Calculated properties

At the HISS level, CoNiGeSi [#26] (in the PdNiGeSi lattice) shows a calculated bandgap energy of 0.00 eV.
According to r2SCAN meta-GGA, PtNiSi2 [Pmc21] (on the lattice of CoNiSi2) has a calculated bandgap energy of 0.00 eV.
According to DFT-LDA, Sr2AlO3H [I4mm] (at 12 GPa) has a calculated bandgap energy of 3.75 eV.
At the HSE06+D3(BJ) level, SO₂ [#26] shows a calculated bandgap energy of 6.10 eV.
At the HSE12 level, La3LuN2Se2F2 [Cm] shows a calculated bandgap energy of 2.99 eV.
At the r2SCAN+rVV10 level, ZnRhF₆ [#148] shows a calculated bandgap energy of 0.34 eV.
According to evGW0@r2SCAN, BaZnOS [#186] has a calculated bandgap energy of 3.99 eV. When BaZnOS (orthorhombic) is measured, the band gap is 3.9 eV.
At the HSE06 hybrid DFT level, ZnAlSbTe [#160] (+2% strain applied along the [1-100] axis) shows a calculated bandgap energy of 1.90 eV.
According to r2SCAN+rVV10, HfPt₂SSe₅ [#156] has a calculated bandgap energy of 0.37 eV.
According to HSE06 hybrid DFT, Zr₄AuGe [#97] has a calculated bandgap energy of 0.00 eV.
At the B1WC level, hexagonal Li₃Sb [#194] shows a calculated bandgap energy of 1.12 eV. In experiments on it, the band gap is 1.0 eV (hexagonal, n-type).
At the HSE06 hybrid DFT level, RbAg₂RhF₆ [#148] (-0.8% isotropic strain within the (11-20) plane) shows a calculated bandgap energy of 3.62 eV.
According to HSE06 hybrid DFT, Rb2IBrF2 [Cmcm] has a calculated bandgap energy of 3.08 eV.
At the HISS level, yuanjiangite (AuSn) (+3% strain applied along the [1-100] axis) shows a calculated bandgap energy of 0.00 eV. Experimentally, unstrained AuSn (B8_1, P63/mmc) has a band gap of 0 eV (a metal, no gap).
At the PBEsol+DMFT level, WVRu₆ [#187] shows a calculated bandgap energy of 0.00 eV.
At the r2SCAN meta-GGA level, Y₄FeRuNi₂ [#139] (-0.75% isotropic strain within the (110) plane) shows a calculated bandgap energy of 0.00 eV.